| crystal | case | method | remark | result |
|---|---|---|---|---|
| clean (100) surface of TiN | reaction RuO4 → RuO3* + O* at a full inhibitor layer of methanesulfonic acid (bound by MeSO3H → CH3SO3* + ½ H2; 5.6 per nm²), less one molecule per cell,, surface cell area 1.78 nm² | rev-vdW-DF2//r2SCAN+rVV10 | not checked against measurements | reaction energy with the products still adsorbed, referenced to the separated reactants -2.09 eV |
| bare Cu(111) | reaction Hf(MeCp)2Me2 → Hf(MeCp)Me2* + MeCp* (Hf(MeCp)2Me2 = dimethylbis(methylcyclopentadienyl)hafnium), 1.48 nm² cell | rev-vdW-DF2//r2SCAN+rVV10 | not checked against measurements | E(adsorbed products) − E(separated reactants), with the surface annealed -0.66 eV |
| m-HfO₂(1̄11) with surface hydroxyls present as bridging OH (2.3 nm⁻²) and terminal OH (2.3 nm⁻²) | reaction O-H* + MoF6 → O-MoF5* + HF (with that O pulled off the surface), surface cell area 1.31 nm² | rev-vdW-DF2//r2SCAN+rVV10 | not checked against measurements; the gaseous product is hardly bound there | reaction energy with the products still adsorbed, referenced to the separated reactants -1.67 eV |
| amorphous MoO₃ with 4.1 × 10¹⁴ OH/cm² (model of Mo native oxide) | reaction C4H12NOSi* + H2O → C4H13NOSi + OH* at a full inhibitor layer of bis(dimethylamino)dimethylsilane (bound by SiMe2(NMe2)2 + H* → SiC4H12N* + C2H7N; 2.0 per nm²), surface cell area 1.46 nm² | r2SCAN+rVV10 | this method missed its lab check on layers' densities and losses; one patch of a glass that a learned potential made | overall reaction energy, separated reactants to separated products 0.80 eV |
| 0.50 ML O/W(110) in the (2×1) phase (3-fold hollow sites) | reaction RuO4 → RuO3* + O*, surface cell area 1.13 nm² | rev-vdW-DF2//r2SCAN+rVV10 | not checked against measurements; other bonds change too | reaction energy with the products still adsorbed, referenced to the separated reactants -6.44 eV |
| clean (0001) facet of Ru | reaction [C7H8N]* + Ru(tmm)(CO)3 → [C7H8N]Ru(tmm)(CO)2* + CO (Ru(tmm)(CO)3 = tricarbonyl(trimethylenemethane)ruthenium) at a full inhibitor layer of p-toluidine (bound by toluidine → C7H8N* + ½ H2; 1.9 per nm²), surface cell area 1.57 nm² | r2SCAN+rVV10 | not checked against measurements | reaction energy with the products still adsorbed, referenced to the separated reactants 0.41 eV; overall reaction energy, separated reactants to separated products 0.63 eV |
| methylated amorphous SiO2 (a model of SiOCH), with 2.8 Si-CH3 and 1.4 OH per nm² | reaction Ru(tmm)(CO)3 → Ru(tmm)(CO)2* + CO (Ru(tmm)(CO)3 = tricarbonyl(trimethylenemethane)ruthenium) at a full inhibitor layer of (tert-butyl)(dimethylamino)dimethylsilane (bound by SiMe2(tBu)(NMe2) + H* → SiC6H15* + C2H7N; 0.7 per nm²), 1.45 nm² cell | r2SCAN+rVV10 | not checked against measurements; one patch of a glass that a learned potential made; the slab may have a lower form | overall reaction energy, separated reactants to separated products 1.36 eV |
| Cu native-oxide surrogate, Cu₂O(100) with 5.6 bridging OH per square nanometer | reaction Ru(cymene)(chd) → C16H21Ru* + H* (by C-H scission, and then H2O leaves to the gas, taking the surface's OH with it; Ru(cymene)(chd) = (1,3-cyclohexadiene)(p-cymene)ruthenium), surface cell area 1.43 nm² | optB88-vdW//r2SCAN+rVV10 | not checked against measurements | overall reaction energy, separated reactants to separated products -0.66 eV |
| Si(100)-(2×1) with two H per dimer, one on each dimer atom | reaction Si-H* + Ru(acac)2(CO)2 → Si-Ru(acac)(CO)2* + Hacac (Ru(acac)2(CO)2 = bis(acetylacetonato)dicarbonylruthenium), surface cell area 2.36 nm² | rev-vdW-DF2//r2SCAN+rVV10 | not checked against measurements | reaction energy with the products still adsorbed, referenced to the separated reactants -0.60 eV; overall reaction energy, separated reactants to separated products -0.58 eV; desorption energy E_des of the gas-phase product 0.02 eV |
| AlN(0001), with NH2 on three in four of the top Al atoms and NH3 on the rest, carrying the product of N-H* + Ru(cymene)(chd) → N-Ru(cymene)(chd·H)* | reaction Ru(cymene)(chd·H)* + H2 → Ru(chd·H)(H2)* + cymene (with the co-reactant's H-H bond parted), surface cell area 1.00 nm² | r2SCAN+rVV10 | not checked against measurements; the polar slab has an unscreened field; the precursor's own reaction is doubtful; the reference surface relaxed to a lower form | reaction energy with the products still adsorbed, referenced to the separated reactants -1.13 eV; overall reaction energy, separated reactants to separated products -0.44 eV; desorption energy E_des of the gas-phase product 0.68 eV |
| bare TiC(100) | reaction MoOCl4 → MoOCl3* + Cl*, 1.21 nm² cell | optB88-vdW//r2SCAN+rVV10 | not checked against measurements | reaction energy with the products still adsorbed, referenced to the separated reactants -3.85 eV |
| dimerized (100) face of Si₀.₅Ge₀.₅ (2×1 reconstruction, every dimer atom singly H-terminated) | reaction Ge-H* + GeCl4 → Ge-Cl* + GeHCl3, surface cell area 1.22 nm² | rev-vdW-DF2//r2SCAN+rVV10 | not checked against measurements; one random arrangement of the alloy | reaction energy with the products still adsorbed, referenced to the separated reactants -0.58 eV; overall reaction energy, separated reactants to separated products -0.30 eV; desorption energy E_des of the gas-phase product 0.28 eV |